Calculated properties

r2SCAN molecular dynamics predicts that a primary Al recoil in AlAs (aluminium arsenide) (space group No. 216) (4-fold coordinated by As, 144 atoms in the cell, 0 K, knock-on direction ≈3° from [100] and 53° from an outward bond vector, As atom 4.3 Å ahead and 1.8 Å off that line) (remark: not checked against measurements; from the kinematics of one head-on collision with a free atom) has a minimum H ion energy to give the threshold recoil (for any lasting damage) of 171 eV, a minimum He ion energy to give the threshold recoil (for any lasting damage) of 52.7 eV, a minimum B ion energy to give the threshold recoil (for any lasting damage) of 29.0 eV, a minimum F ion energy to give the threshold recoil (for any lasting damage) of 24.4 eV, a minimum Ar ion energy to give the threshold recoil (for any lasting damage) of 24.6 eV and a minimum As ion energy to give the threshold recoil (for any lasting damage) of 30.4 eV.